PET-OMat-S (machine-learned potential) gives intermetallic Mn2CoNi [No. 123] an enthalpy of formation of -0.1 eV per atom.